Calculated properties

| Formula | Symmetry | Method | Remark | Result |
|---|---|---|---|---|
| Ge4SOTe2 | Fmm2 | LDA | doubtful: it includes the strain energy of another functional's geometry | heat of formation -0.3 eV per atom |
| Mn2Co3Ge | P-3m1 | r2SCAN | - | magnetic moment per atom 1.5 Bohr magnetons per atom |
| Sn6Se5 | C2/m | r2SCAN | - | ρ_calc 6.083 g cm⁻³; mean NN distance 2.829 Å; length of lattice vector a 7.105 Å; unit-cell edge length b 13.20 Å; c lattice constant 6.993 Å; lattice parameter β (conventional cell) 112.9 deg |
| orthorhombic ZrB (zirconium monoboride) | Pnma | PET-OMat-S (machine-learned potential) | - | polycrystalline shear modulus in the Voigt-Reuss-Hill approximation 128.5 GPa; modulus of elasticity (Hill average) 305.0 GPa; Poisson's ratio (Hill) 0.187; polycrystalline longitudinal sound velocity 7.310 km/s; transverse elastic wave velocity in the polycrystal 4.537 km/s; Debye temperature ΘD from the average sound velocity 624.3 K |